Computed values

Compound & Space group & System & Method & Remark & Result \\
\hline
VTi3Si2Ge2 & Pmmm & biaxial ε_∥ = +1.6%, (001) plane & PBE & doubtful: the average over energy may be far from the value at the Fermi level itself, and can even change the other way & density of states N(E) averaged over approximately E_F ± 0.2 eV 0.680 states/eV per atom \\
TiGeN2O & Cm & [001], [010] shear strain component = +1.5% & PET-MAD-S 1.6 (machine-learned potential) & - & strain energy per atom 0.276 meV atom⁻¹; σ_shear 0.432 GPa \\
ordered GaSe0.5S0.5 & - & two-dimensional crystal & r2SCAN & - & EA 3.59 eV \\
VW3S7Se & P3m1 & - & PBE+D3(BJ) & - & magnetization M 0.06 μ_B/atom \\